Compound & Space group & Theory & Volume [Å³/atom] \\
\hline
monoclinic Cd2 Pb1 Se4 Zn1 & Pm & DFT-PBEsol & 27.6 \\
triclinic ordered Ta$_{0.2}$Nb$_{0.8}$ & P$\bar{1}$ & DFT (r2SCAN) & 18.1 \\